Simulation summary

Formula  Symmetry  Case  Functional  Result
monoclinic Ge<sub>3</sub>Si<sub>2</sub>  Cm, #8  B dopant on a Si site (next to 3 Ge and 1 Si), 12.5% B-doped  DFT-r2SCAN  lattice parameter a 20.13 angstrom; b-axis length 3.887 angstrom; c-axis length 5.504 angstrom; ⟨d⟩ from the doped site to its 4 NNs 2.115 angstrom; change in average atomic volume -4.206 %
Sc5AlN6  C2/m  Ti substituting for Sc (site 1 of 3), 1 in 10  DFT-r2SCAN  lattice parameter a 16.18 angstrom; b-axis length 3.116 angstrom; c-axis length 5.417 angstrom; ⟨d⟩ from the doped site to its 6 NNs 2.148 angstrom; change in average atomic volume -1.995 %